Computed values

BaPdGe3 (#42) was studied in HSE06 hybrid DFT, where its calculated electronic band gap equals 0.00 eV. AgAlP2Se5S (P1) was studied in RS-DDH, where its calculated electronic band gap equals 2.29 eV. RbK2LaBr6 (#146) (under biaxial strain of -0.5% in the (0001) plane) was studied in HSE06 hybrid DFT, where its calculated electronic band gap equals 5.78 eV. Within HSE06 hybrid DFT, InGaS2Se (Cm) (+1.5% biaxial strain in the (001) plane) is found to have a calculated electronic band gap of 1.36 eV.